First-principles data

compound & case & method & remark & −E_ads, relative to the free atom (positive for stable adsorption) [eV] \\
\hline
single Zn adatom on hydroxylated monoclinic HfO2(-111), with 2.3 terminal OH and 2.3 bridging OH per nm² & unreacted with the surface & r²SCAN+rVV10 & this method missed its lab check & 0.47 \\